Computed values

Calculations on Tc at a substitutional site (Tc_C) in cubic diamond (C) (net charge +1, total spin 1, approximate point group Td) with DD-PBE0 on HSE06 geometries yield a total spin population on the C atoms of 0.45 electrons and a total spin population on the Tc atoms of 1.55 electrons. With DD-PBE0 on HSE06 geometries, we obtain for vanadium at the Si position next to S at the C position in 4H-SiC (4H host, 0 charge state, spin-3/2 center at quasi-cubic C and Si sites, symmetry close to Cs) a total spin population on the C atoms of 0.31 electrons, a total spin population on the S atoms of 0.07 electrons, a total spin population on the Si atoms of 0.46 electrons and a total spin population on the V atoms of 2.15 electrons. Calculations on Ti at the Hf position next to C at the O position (Ti_Hf–C_O) in o-HfO₂ (Pca2₁, no. 29) (q = -1, S = 1/2, 3-fold coordinated O site with a mean Hf–O distance of 2.10 Å, approximate C1 symmetry) with DD-PBE0 on HSE06 geometries (remark: this charge is never the stable one; the electron may be partly the host's own) yield a total spin population on the C atoms of 0.67 electrons, a total spin population on the Hf atoms of 0.03 electrons, a total spin population on the O atoms of 0.20 electrons and a total spin population on the Ti atoms of 0.10 electrons.